First-principles data

Task: estimate the PBE result for ZnNi3O4 in R-3m.
Answer: calculated E_gap 0.8 eV

Task: estimate the PW91 result for CrSO6 in I4/mmm (at 7.5 gigapascals).
Answer: calculated E_gap 0.0 eV

Task: estimate the revTPSS result for Sn2ZrTiO6 in P4mm.
Answer: calculated E_gap 0.9 eV

Q: What does GW (G0W0 from PBE) give for monoclinic HfO2 in P2_1/c ((100)-plane biaxial strain: -1.5%)?
A: The calculated E_gap is 5.5 eV.
When unstrained HfO2 (monoclinic, P21/c) is measured, the band gap is 5.8 eV.

Q: What does PBE give for Al2NP in P-6m2?
A: The calculated E_gap is 0.4 eV.

Q: What does LDA give for GaAl3AsSb3 in Cm?
A: The calculated E_gap is 0.5 eV.

Q: What does HSE06@PBE give for Cd2ZnS3 in I-4m2 ((001)-plane biaxial strain: +3%)?
A: The calculated E_gap is 2.1 eV.

Q: What does PBE+U give for Cu2CaO2 in I4_1/amd?
A: The calculated E_gap is 2.2 eV.

Task: estimate the HSE06@PBE result for Sn2OF2 in C2/m (remark: doubtful: the k-points may have missed a band edge, or a crossing of bands).
Answer: calculated E_gap 3.3 eV

Task: estimate the PBEsol result for HgMn2SeTe2 in P3m1 (remark: not the ground state).
Answer: calculated E_gap 0.0 eV

Q: What does LDA give for AlBN2 in P-6m2 (at 4 gigapascals)?
A: The calculated E_gap is 1.9 eV.

Task: estimate the PBEsol result for Fe13Co3 in P4/mmm.
Answer: calculated E_gap 0.0 eV